DFT results

Crystal & Symmetry & Case & Functional & Remark & Result \\
\hline
Mo & Im-3m & F migration by the interstitial mechanism, under 1 bar each of HF and H2, as if the solution stayed dilute and no compound formed & PBEsol + harmonic transition-state theory on rescaled r2SCAN geometries and vibrations & not checked against measurements & log10 P (permeability in atoms/m/s, T = 100 °C) -45.2; log10 P (permeability in atoms/m/s, T = 400 °C) -17.3; log10 P (permeability in atoms/m/s, T = 800 °C) -4.2 \\
[WO(C6H6O7)(OH)2] in aqueous solution & - & distorted octahedral, singlet, ligand bound by 1 alcohol O and 2 carboxyl O, protonated at carboxyl O ×2; ligand, in any protonation state: citrate & B3LYP-D4/C-PCM with no outer waters & - & bond length from W to the ligand's alcohol O 1.926 Å; min. W–O bond length (ligand carboxyl O) 2.061 Å; longest W–O coordination bond length to a carboxyl donor atom 2.404 Å; W–oxo bond length 1.711 Å; W–O(hydroxo) bond length 1.890 Å \\